Computed values

With RPBE, we obtain for a two-dimensional structure of NbMoS4 (on the lattice of NbMoSe4) a D(E) averaged from about 0.2 eV below to about 0.2 eV above E_F of 0.432 states/eV per atom.
Calculations on TaCuAl2 in I4/mmm, #139 with GGA-PBE yield a D(E) averaged from about 0.2 eV below to about 0.2 eV above E_F of 1.120 states/eV per atom and an average Fermi velocity of 2.748 10⁵ m/s.
Calculations on AuNiO2 in P6_3/mmc, #194 (-3% uniaxial strain along [1-100]) with GGA-PBEsol yield a D(E) averaged from about 0.2 eV below to about 0.2 eV above E_F of 0.537 states/eV per atom, a spin polarisation near the Fermi level of 55.26 %, a largest local spin magnetic moment μ_spin of 0.599 μ_B, an energy difference ΔE with respect to the unstrained lattice of 4.509 meV per atom and a σ_uniaxial (tensile > 0) of -4.351 GPa.
Calculations on ordered Al0.75In0.25Sb in Pm-3m, #221 with SCAN yield a D(E) averaged from about 0.2 eV below to about 0.2 eV above E_F of 0.543 states/eV per atom.
Calculations on PdNiGe2 in Pmn21 with GGA-PBEsol yield a D(E) averaged from about 0.2 eV below to about 0.2 eV above E_F of 0.307 states/eV per atom.
Calculations on Fe4Pt in R-3m, #166 (on the lattice of Fe4Co) with BLYP yield a D(E) averaged from about 0.2 eV below to about 0.2 eV above E_F of 0.844 states/eV per atom, a spin polarisation near the Fermi level of -39.13 % and a largest local spin magnetic moment μ_spin of 2.564 μ_B.
With r2SCAN+rVV10, we obtain for Ba2InVO6 in P4/mmm, #123 (on the lattice of Ba2InNbO6) a D(E) averaged from about 0.2 eV below to about 0.2 eV above E_F of 0.090 states/eV per atom.
With GGA-PBE, we obtain for a two-dimensional structure of NiSe a D(E) averaged from about 0.2 eV below to about 0.2 eV above E_F of 1.339 states/eV per atom.
Calculations on WC-type WN with r²SCAN yield a D(E) averaged from about 0.2 eV below to about 0.2 eV above E_F of 0.473 states/eV per atom and an average Fermi velocity of 7.488 10⁵ m/s.
Calculations on TiWIrCu in P4mm with LAK yield a D(E) averaged from about 0.2 eV below to about 0.2 eV above E_F of 0.622 states/eV per atom and an average Fermi velocity of 2.222 10⁵ m/s.
Calculations on HgGaSn2O6 in R3, #146 (+2% biaxial strain in the (0001) plane) with GGA-PBEsol yield a D(E) averaged from about 0.2 eV below to about 0.2 eV above E_F of 0.112 states/eV per atom, an energy difference ΔE with respect to the unstrained lattice of 8.869 meV per atom and an average in-plane normal stress (+ tensile, − compressive) of 5.854 GPa.
With GGA-PBEsol, we obtain for CaScSi in P4/nmm, #129 a D(E) averaged from about 0.2 eV below to about 0.2 eV above E_F of 1.160 states/eV per atom.
With LAK, we obtain for dhcp Pd a D(E) averaged from about 0.2 eV below to about 0.2 eV above E_F of 2.270 states/eV per atom and an average Fermi velocity of 2.099 10⁵ m/s.
With GGA-PBE, we obtain for HfN in P6_3mc, #186 a D(E) averaged from about 0.2 eV below to about 0.2 eV above E_F of 0.705 states/eV per atom and an average Fermi velocity of 4.120 10⁵ m/s.
With DFT-LDA, we obtain for Fe3Co2 in Fmmm, #69 (+1.5% biaxial strain in the (001) plane) a D(E) averaged from about 0.2 eV below to about 0.2 eV above E_F of 1.300 states/eV per atom, a spin polarisation near the Fermi level of -36.78 % and a largest local spin magnetic moment μ_spin of 2.417 μ_B.
With rSCAN, we obtain for Ti2ZrMoC4 in C2/m, #12 (-1.5% biaxial strain in the (001) plane, other dimensions held) a D(E) averaged from about 0.2 eV below to about 0.2 eV above E_F of 0.320 states/eV per atom.
With GGA-PBE, we obtain for bcc Sn a D(E) averaged from about 0.2 eV below to about 0.2 eV above E_F of 0.600 states/eV per atom, an average Fermi velocity of 14.30 10⁵ m/s, a free-carrier plasma energy averaged over all directions of 11.08 eV, a direction-averaged ρλ of 5.993 10⁻¹⁶ Ω m² and an energy relative to the β-Sn phase of 26.01 meV per atom.
With GGA-PBE, we obtain for Co3Ge2Se2 in R-3m, #166 a D(E) averaged from about 0.2 eV below to about 0.2 eV above E_F of 0.649 states/eV per atom.
With GGA-PBE, we obtain for SrBaOsO4 in I4mm, #107 a D(E) averaged from about 0.2 eV below to about 0.2 eV above E_F of 0.421 states/eV per atom.
Calculations on BaSb2 in P2_1/m, #11 with r²SCAN (remark: doubtful) yield a D(E) averaged from about 0.2 eV below to about 0.2 eV above E_F of 0.094 states/eV per atom.
Calculations on Pd3Sn in P-6m2, #187 (+2.4% biaxial strain in the (0001) plane, other dimensions held) with revTPSS (remark: doubtful) yield a D(E) averaged from about 0.2 eV below to about 0.2 eV above E_F of 0.705 states/eV per atom.
With r²SCAN, we obtain for VWN2 in Pmm2, #25 a D(E) averaged from about 0.2 eV below to about 0.2 eV above E_F of 0.467 states/eV per atom and an average Fermi velocity of 3.943 10⁵ m/s.
With GGA-PBE, we obtain for Ir3Cu3Al2 in R-3m, #166 a D(E) averaged from about 0.2 eV below to about 0.2 eV above E_F of 0.664 states/eV per atom.
With GGA-PBEsol, we obtain for NaFe2O3 in P-3m1, #164 (+1.5% uniaxial strain along [1-100]) (remark: not the ground state; doubtful) a D(E) averaged from about 0.2 eV below to about 0.2 eV above E_F of 0.406 states/eV per atom and a spin polarisation near the Fermi level of -80.34 %.
Calculations on monoclinic TiO (-2% biaxial strain in the (001) plane) with GFN1-xTB (tight binding) (remark: doubtful: it relaxed to a cell whose proportions differ from the given one's by over 8%) yield a D(E) averaged from about 0.2 eV below to about 0.2 eV above E_F of 1.290 states/eV per atom, an energy difference ΔE with respect to the unstrained lattice of 5.405 meV per atom and an average in-plane normal stress (+ tensile, − compressive) of -4.207 GPa.
With revPBE, we obtain for CoAg in P-3m1, #164 a D(E) averaged from about 0.2 eV below to about 0.2 eV above E_F of 0.594 states/eV per atom, an average Fermi velocity of 4.803 10⁵ m/s, a spin polarisation near the Fermi level of -49.28 % and a largest local spin magnetic moment μ_spin of 1.804 μ_B.
With DFT-LDA, we obtain for ordered W0.25Mo0.75Ni in P-6m2, #187 (on the lattice of WMo3Ru4) a D(E) averaged from about 0.2 eV below to about 0.2 eV above E_F of 1.135 states/eV per atom.
With GGA-PBEsol, we obtain for PtNi3Ga4 in R3, #146 (+1.5% biaxial strain in the (0001) plane) a D(E) averaged from about 0.2 eV below to about 0.2 eV above E_F of 0.337 states/eV per atom.
With r²SCAN, we obtain for InPb4Te5 in I4/mmm (remark: doubtful: the k-mesh, or the interpolation on it, may be too coarse) a D(E) averaged from about 0.2 eV below to about 0.2 eV above E_F of 0.147 states/eV per atom.
With GGA-PBEsol, we obtain for In in Pm-3m, #221 a D(E) averaged from about 0.2 eV below to about 0.2 eV above E_F of 0.534 states/eV per atom and an average Fermi velocity of 13.46 10⁵ m/s.
Calculations on Sb2Te3 in C2/c, #15 (at 2 GPa) with vdW-DF-cx yield a D(E) averaged from about 0.2 eV below to about 0.2 eV above E_F of 0.378 states/eV per atom.
Calculations on AuSn8Sb in C222 with GGA-PBEsol (remark: doubtful) yield a D(E) averaged from about 0.2 eV below to about 0.2 eV above E_F of 0.533 states/eV per atom.